First-principles data

When K₂AgAlCl₆ (space group Fm3̄m, cubic) (under biaxial strain of -0.8% in the (001) plane) is calculated with PBE, the V/N is 26 Å3/atom. When Cd₂PI (space group R3m, rhombohedral) (under biaxial strain of -1% in the (0001) plane) is calculated with PBE+D3(BJ), the V/N is 31 Å3/atom.